NbWGe2Si2 [C2/m]
functional: LDA
density of states within about 0.2 eV of the Fermi level: 0.263 states/eV per atom

VNb3C2N2 [P3m1]
functional: GAM
density of states within about 0.2 eV of the Fermi level: 0.630 states/eV per atom